Computed values

r²SCAN predicts that Ni2GeSi [Pmm2] (-1% uniaxial strain along [100]) has a density of electronic states g(E) within roughly 0.2 eV on either side of the Fermi level of 0.285 states/eV per atom and an average electron speed at the Fermi level of 6.201 10⁵ m/s.
PBE+D3 gives AuInTe2 [R-3m] a density of electronic states g(E) within roughly 0.2 eV on either side of the Fermi level of 0.551 states/eV per atom and an average electron speed at the Fermi level of 7.882 10⁵ m/s.